Calculated properties

[r²SCAN+rVV10 with HSE06 band edges] Al2AsSb (P-4m2), point defect Er_Al, alloy with ordered site occupancies: single stable charge state of the dopant = 0.00 e
[DD-RSH-CAM] luzonite AlAs4Ga3, point defect Sc_Ga, alloy with ordered site occupancies: single stable charge state of the dopant = 0.00 e
[r²SCAN+rVV10 with HSE06 band edges] α-GeSe, point defect Pb_Ge: single stable charge state of the dopant = 0.00 e